compound & system & functional & remark & Gibbs free energy barrier at 25 °C (largest rise from the reactants or any preceding minimum) [kJ mol⁻¹] & log10 of the per-bond transition state theory rate in s⁻¹ at 25 °C in 1 M etchant \\
\hline
attack of OH⁻(aq) that breaks the Ga–O bond of Ga(OH)₂(H₂O)-OSi(OH)₃ (a cluster representing gallium silicate) & 3 further explicit waters, etchant at 1 mol/L, hydrolysis & ωB97M-V/SMD//B3LYP-D4 & this method missed its lab check; the metal has fewer neighbors than in many solids, so may react far more easily than its film; the metal may hold too few waters; ωB97M-V's barriers on metals are below measured ones; forms with a further bridge, which can be much lower, were left out & 67.1 & 1.0 \\